Computed values

Calculations on N on O's site next to Si on Ga's site in InGaZnO4 [P2/m] (with its cations ordered, in its lowest form at each charge) with DD-r2SCAN (remark: not checked against measurements) yield a transition level above valence band (+2/+1) of 0.90 eV, a pressure coefficient of the transition level's height above the valence band (+2/+1) of -28 meV/GPa and a pressure coefficient of the transition level's depth below the conduction band (+2/+1) of 51 meV/GPa.
Calculations on an Au(Si) center in 4H-silicon carbide (at the h site of Si, total magnetic moment 1 μ_B for q = -2 and 0 μ_B for q = -3) with r2SCAN (remark: this method missed its lab check) yield a transition level above valence band (-2/-3) of 2.35 eV and a transition level below conduction band (-2/-3) of 0.26 eV.